DFT results

At the PBEsol on HSE06 geometries level, a P_O center in monoclinic HfO₂ [P2₁/c] (charge +2, spin 1/2, on the O site with 3 Hf at a mean 2.08 Å, about C1 symmetry, nucleus: O with 1 P at 1.69 Å and 3 Hf at 2.20 to 2.26 Å, 1.69 Å from the atom with the most spin) (remark: this charge is never the stable one) shows an isotropic ¹⁷O hyperfine coupling a of -12.5 MHz, an axial ¹⁷O hyperfine coupling b (A∥ = a + 2b) of -10.4 MHz, a quadrupole coupling eQVzz/h of ¹⁷O of -4.39 MHz and a net spin on the atom (in its Voronoi cell) of 0.066 electrons. At the r2SCAN-D4//ωB97X-D3(BJ) level, the gas-phase dissociative electron attachment e⁻ + PO → P⁻ + O (remark: not checked against measurements) shows a thermochemical threshold energy at 0 K of 5.32 eV.